the surface reaction WF6(ads) + AlH2(ads) → WF5(ads) + AlH2F(ads) on W(110) was studied in harmonic transition-state theory on rev-vdW-DF2 (remark: this method missed its lab check on barriers; the path may rise further; only an estimate, as no saddle converged), where its base-10 logarithm of the per-site reverse rate constant in s⁻¹ at 300 °C and unit coverages equals -21.1.
Within harmonic transition-state theory on RPBE//rev-vdW-DF2, the reaction Ru(CH3CH(CH2)CH3)Cl(CO)3* → RuCl(CO)3* + CH3CH(CH2)CH3* on Al/Ru-terminated RuAl(110) (remark: only an estimate, as no saddle converged) is found to have a base-10 logarithm of the per-site reverse rate constant in s⁻¹ at 300 °C and unit coverages of -4.6.
the reaction SiH3Cl* → SiH3* + Cl* on Ni-terminated δ-Ni2Si(100) (axes b < a < c) precovered with 5.7 CO per nm² (1.05 nm² cell) was studied in harmonic transition-state theory on rev-vdW-DF2 (remark: this method missed its lab check on clean surfaces' barriers; the layer rearranges into a higher form than its reference, and a lower one may exist; the barrier may be too high, as the path starts above the reactants' lowest state; no saddle was found on the path), where its base-10 logarithm of the per-site reverse rate constant in s⁻¹ at 300 °C and unit coverages equals 5.9.
Within harmonic transition-state theory on r2SCAN+rVV10//rev-vdW-DF2, the reaction Rh(C2H4)2(Cp)* → Rh(C2H4)(Cp)* + C2H4* on Rh(111) (remark: the same calculation in rev-vdW-DF2 missed its lab check on barriers; an adsorbate's ring lies on the surface, and has nearly left its metal; a lower path, on which other bonds change too, may exist; the slab's lower magnetic state isn't used) is found to have a base-10 logarithm of the per-site reverse rate constant in s⁻¹ at 300 °C and unit coverages of -16.8.
SiH2I2(ads) → SiH2I(ads) + I(ads) on Me-amd-precovered (1.9 nm⁻²) Ni/Si-terminated NiSi(111) (1.54 nm² cell, Me-amd: N,N'-dimethylacetamidinate) was studied in harmonic transition-state theory on RPBE//rev-vdW-DF2 (remark: the layer rearranges into a higher form than its reference, and a lower one may exist; the saddle has no imaginary mode on a rigid slab; the search may have missed a lower arrangement of the layer; the barrier may be too low, as DFT didn't follow the whole path; may be too fast, as any rise to the separated fragments isn't counted), where its base-10 logarithm of the per-site reverse rate constant in s⁻¹ at 300 °C and unit coverages equals 1.6.
Within harmonic transition-state theory on r2SCAN+rVV10//rev-vdW-DF2, the reaction Al(N(CH3)2)2(Cp)* → Al(N(CH3)2)2* + (Cp)* on Al/Cu-terminated θ-CuAl2(101) (remark: the same calculation in rev-vdW-DF2 missed its lab check on barriers; the saddle has no imaginary mode on a rigid slab) is found to have a base-10 logarithm of the per-site reverse rate constant in s⁻¹ at 300 °C and unit coverages of 9.1 and a log₁₀ of the surface reaction probability per collision from the gas phase at 300 °C of 0.0.
the reaction CH3CH(CH2)O* → CH3CHCH2* + O* on Si/Ti-terminated Ti5Si3(0001) was studied in harmonic transition-state theory on optB88-vdW//rev-vdW-DF2 (remark: the same calculation in rev-vdW-DF2 missed its lab check on barriers; the program warned about an electronic state; an adsorbed atom has sunk below the surface; no saddle, as the path falls straight to the products), where its base-10 logarithm of the per-site reverse rate constant in s⁻¹ at 300 °C and unit coverages equals -10.7.
the reaction Ni(dmap)2* → Ni(CH3N(CH3)CH2C(CH3)O)(dmap)* + H* on Ni(111) (dmap: 1-dimethylamino-2-propoxide) was studied in harmonic transition-state theory on RPBE//rev-vdW-DF2, where its base-10 logarithm of the per-site reverse rate constant in s⁻¹ at 300 °C and unit coverages equals 10.5 and its log₁₀ of the surface reaction probability per collision from the gas phase at 300 °C equals -10.1.
Within harmonic transition-state theory on RPBE//rev-vdW-DF2, the reaction Ta((CH3)3CN)(N(CH3)2)2(NH3)* → Ta((CH3)3CN)(N(CH3)2)2(NH2)* + H* on N-terminated ε-TaN(10-11) is found to have a base-10 logarithm of the per-site reverse rate constant in s⁻¹ at 300 °C and unit coverages of -6.3.
Within harmonic transition-state theory on rev-vdW-DF2, the reaction AlH(CH3)2* → Al(CH3)2* + H* on Al/Ni-terminated NiAl(110) precovered with 2.4 dmap per nm² (1.64 nm² cell, dmap: 1-dimethylamino-2-propoxide) (remark: this method missed its lab check on clean surfaces' barriers; the layer rearranges into a higher form than its reference, and a lower one may exist; the layer rearranges into a lower form than its reference; the layer has a lower arrangement that the search missed; only an estimate, as no saddle converged) is found to have a base-10 logarithm of the per-site reverse rate constant in s⁻¹ at 300 °C and unit coverages of 12.1.
the surface reaction PtF6(ads) + Si(CH3)3(ads) → PtF5(ads) + SiF(CH3)3(ads) on Pt(111) was studied in harmonic transition-state theory on r2SCAN+rVV10//rev-vdW-DF2 (remark: the same calculation in rev-vdW-DF2 missed its lab check on barriers; the saddle is only one stage's, and another may be higher; DFT didn't follow the whole path), where its base-10 logarithm of the per-site reverse rate constant in s⁻¹ at 300 °C and unit coverages equals -6.3.
CH3CH2OH(ads) → CH3CHOH(ads) + H(ads) on Mo(110) at a PhEt precoverage of 1.7 nm⁻² (1.75 nm² cell, PhEt: ethylbenzene) was studied in harmonic transition-state theory on RPBE//rev-vdW-DF2 (remark: the search may have missed a lower arrangement of the layer), where its base-10 logarithm of the per-site reverse rate constant in s⁻¹ at 300 °C and unit coverages equals 4.1.
the elementary reaction Si3H8* → SiH3SiH2SiH2* + H* on the Si-terminated (111) surface of C54-phase TiSi2 at a preadsorbed I coverage of 5.9 nm⁻² (periodic surface cell of 1.36 square nanometres) was studied in harmonic transition-state theory on r2SCAN+rVV10//rev-vdW-DF2 (remark: the same calculation in rev-vdW-DF2 missed its lab check on clean surfaces' barriers; the surface itself rearranges; an adsorbed state may be short-lived; the layer has a lower arrangement that the search missed; the layer rearranges into a higher form than its reference, and a lower one may exist), where its base-10 logarithm of the per-site reverse rate constant in s⁻¹ at 300 °C and unit coverages equals 4.7.
Within harmonic transition-state theory on RPBE//rev-vdW-DF2, the fragmentation of surface-bound AlH(CH3)2 into surface-bound AlH(CH3) and CH3 on IrAl(110) with Al/Ir termination and a pre-existing Ir adlayer of 15.6 atoms nm⁻² (periodic surface cell of 1.02 square nanometres) (remark: a bond is so stretched that an adsorbate may be little more than its pieces; an adsorbed state may be short-lived; further bonds break past the saddle) is found to have a base-10 logarithm of the per-site reverse rate constant in s⁻¹ at 300 °C and unit coverages of 0.8.
Within harmonic transition-state theory on r2SCAN+rVV10//rev-vdW-DF2, the reaction RhCp(CO)2* → Rh(cyclo[CCHCHCHCH])(CO)2* + H* on Si-terminated MnP-type RhSi(011) (axes b < a < c) (remark: the same calculation in rev-vdW-DF2 missed its lab check on barriers; an adsorbate's ring lies on the surface, and has nearly left its metal) is found to have a base-10 logarithm of the per-site reverse rate constant in s⁻¹ at 300 °C and unit coverages of -4.3.
Within harmonic transition-state theory on rev-vdW-DF2, I2* cracking to 2 atomic I* on a RhAl(110) slab with an Al/Rh mixed termination (remark: this method missed its lab check on barriers; no saddle, as the path falls straight to the products; a reactant or product has no intact minimum) is found to have a base-10 logarithm of the per-site reverse rate constant in s⁻¹ at 300 °C and unit coverages of -9.3.
the elementary step H2O* + I* → HI* + OH* on HfSi(210) with Si termination (b < c < a setting) was studied in harmonic transition-state theory on rev-vdW-DF2 (remark: this method missed its lab check on barriers), where its base-10 logarithm of the per-site reverse rate constant in s⁻¹ at 300 °C and unit coverages equals 10.5.
the reaction Al(EtCp)(CH3)* → Al(EtCp)* + CH3* on Al-terminated Ni2Al3(10-11) was studied in harmonic transition-state theory on RPBE//rev-vdW-DF2 (remark: the barrier may be too low, as DFT didn't follow the whole path), where its base-10 logarithm of the per-site reverse rate constant in s⁻¹ at 300 °C and unit coverages equals 3.2.
I2* cracking to 2 atomic I* on a CoSi2(110) slab with an Co/Si mixed termination was studied in harmonic transition-state theory on optB88-vdW//rev-vdW-DF2 (remark: the same calculation in rev-vdW-DF2 missed its lab check on barriers; no saddle, as the path falls straight to the products; a reactant or product has no intact minimum), where its base-10 logarithm of the per-site reverse rate constant in s⁻¹ at 300 °C and unit coverages equals -2.8.
Within harmonic transition-state theory on optB88-vdW//rev-vdW-DF2, the reaction CHC* → CH* + C* on Ru/Si-terminated CsCl-type RuSi(110) precovered with 14.4 Si per nm² (periodic surface cell of 0.97 square nanometres) (remark: the same calculation in rev-vdW-DF2 missed its lab check on clean surfaces' barriers; the surface itself rearranges; an adsorbed state may be short-lived) is found to have a base-10 logarithm of the per-site reverse rate constant in s⁻¹ at 300 °C and unit coverages of -13.4.
Within harmonic transition-state theory on r2SCAN+rVV10//rev-vdW-DF2, the reaction NH3* + O* → NH2* + OH* on Hf/N-terminated HfN(100) (remark: the same calculation in rev-vdW-DF2 missed its lab check on barriers) is found to have a base-10 logarithm of the per-site reverse rate constant in s⁻¹ at 300 °C and unit coverages of 6.8.
the elementary step SiH3SiH2* → SiH3* + SiH2* over the Si termination of Mo3Si(110) in the presence of preadsorbed chlorine (4.4 atoms/nm²) (periodic surface cell of 1.35 square nanometres) was studied in harmonic transition-state theory on RPBE//rev-vdW-DF2, where its base-10 logarithm of the per-site reverse rate constant in s⁻¹ at 300 °C and unit coverages equals 6.0.
Within harmonic transition-state theory on RPBE//rev-vdW-DF2, the elementary step SiHCl3* → SiHCl2* + Cl* on the Si-precovered (15.8 per nm²) Si-terminated PtSi(011) surface, axes b < a < c (periodic surface cell of 1.58 square nanometres) (remark: the surface itself rearranges; the layer rearranges into a lower form than its reference; the layer rearranges into a higher form than its reference, and a lower one may exist; the search may have missed a lower arrangement of the layer; the saddle is mainly another motion than the bond's breaking) is found to have a base-10 logarithm of the per-site reverse rate constant in s⁻¹ at 300 °C and unit coverages of -3.8.
the reaction Mo(NH3)Cp2* → Mo(NH3)(Cp)* + (Cp)* on Mo/N-terminated β-Mo2N(001) was studied in harmonic transition-state theory on r2SCAN+rVV10//rev-vdW-DF2 (remark: the same calculation in rev-vdW-DF2 missed its lab check on barriers; the barrier may be far too high, as the path may not begin at the reactant's lowest pose; no saddle was found on the path), where its base-10 logarithm of the per-site reverse rate constant in s⁻¹ at 300 °C and unit coverages equals 9.5.